DFT results

formula & space group & system & method & remark & substitution energy [eV] \\
\hline
TiSSe & P$\bar{6}$m2 & Sb$_{\mathrm{Se}}$ defect, 1 in 8 & PBE+D3(BJ) & - & 1.09 \\
2H-MoS2 & P63/mmc & As substituting for S, under +0.75% of biaxial strain in the (0001) plane, 1 in 16 & optB88-vdW & doubtful: it includes the strain energy of another functional's geometry & 2.29 \\
LiAlO$_{2}$ & P4$_{1}$2$_{1}$2 & Mg$_{\mathrm{Li}}$ defect, 1 in 8 & rev-vdW-DF2 & doubtful: it includes the strain energy of another functional's geometry & 2.04 \\
AgNiAl & I4mm & Zn substituting for Ni, 1 in 9 & PBEsol & doubtful: it includes the strain energy of another functional's geometry & 0.51 \\
Li$_{3}$Pb & Fm$\bar{3}$m & Ag$_{\mathrm{Pb}}$ defect, 1 in 8 & PBE & doubtful: it includes the strain energy of another functional's geometry & 0.51 \\
WMo$_{3}$S$_{4}$Te$_{4}$ & P3m1 & P$_{\mathrm{S}}$ defect (site 3 of 4), 1 in 16 & r²SCAN+rVV10 & - & 1.42 \\
half-Heusler TiPtGe & F$\bar{4}$3m & Co$_{\mathrm{Pt}}$ defect, 1 in 8 & PBE & - & 1.03 \\
rock-salt PbSe & - & As$_{\mathrm{Se}}$ defect, 1 in 16 & PBE & - & 1.67 \\
SnSi$_{3}$ & P$\bar{4}$m2 & As$_{\mathrm{Sn}}$ defect, 1 in 8 & PBE & doubtful & 0.17 \\
Sn$_{2}$S$_{3}$Se & Imm2 & Br$_{\mathrm{Se}}$ defect, 1 in 4 & revPBE & doubtful: it includes the strain energy of another functional's geometry & -0.20 \\
HfZrGe2O8 & I-4 & Sb substituting for Ge (site 1 of 2), 1 in 4 & PET-OMat-S (machine-learned potential) & - & 2.42 \\
SnGe$_{3}$Si$_{2}$N$_{8}$ & R3m & Al$_{\mathrm{Si}}$ defect (6-fold site), 1 in 4 & PET-OMat-S+D3(BJ) (machine-learned potential) & - & 0.74 \\